otherwise clean Si(001)-(2×1) surface, band of the Si-H stretch of SiH bonded to three Si (one mode per cell) at the reacting site after the step SiH2* → SiH* + H* (bridging neighbouring atoms of two dimers in one row (Si and Ge)), 2.4 nm² cell
functional: rev-vdW-DF2
remark: the product may have lower forms
harmonic vibrational wavenumber ν̃: 2080 cm-1

hydroxylated rutile SnO2(110), with 4.7 terminal OH and 4.7 bridging OH per nm², after replacing 9.3 OH per nm² by F, reaction OH(surface) + HF(g) → F(surface) + H2O(g), 1.29 nm² cell
functional: HSE06//r²SCAN+rVV10
remark: not checked against measurements; sensitive to the slab's thickness
average ΔE of reaction over the coverage range from zero to the present coverage: -0.03 eV
mean differential reaction energy over the coverage step from 7.0 per nm² to this coverage: 0.23 eV

5-layer stack of WS2 in AbA BcB CaC AcA BaB stacking, sites lettered from the bottom, anions in capitals
functional: rev-vdW-DF2
remark: not checked against measurements
difference in mean electrostatic potential at the atomic sites (layer 2 minus layer 1, counted from the bottom): -52.3 mV
difference in mean electrostatic potential at the atomic sites (layer 3 minus layer 2, counted from the bottom): -61.1 mV
difference in mean electrostatic potential at the atomic sites (layer 4 minus layer 3, counted from the bottom): -0.1 mV
difference in mean electrostatic potential at the atomic sites (layer 5 minus layer 4, counted from the bottom): 52.4 mV

gaseous P4, name: tetraphosphorus
functional: ωB97M-V//ωB97X-D3(BJ)
vertical ionisation energy (VIE): 9.52 eV